Calculated properties

MACE-MPA-0 (machine-learned potential) gives ordered ZnSn0.5Ge0.5O3 (space group Ima2) (remark: doubtful: the cell and its end members may not have kept one structure) a ΔE_mix vs. Ibam ZnGeO3 and Ibam ZnSnO3 of -3.403 meV per atom.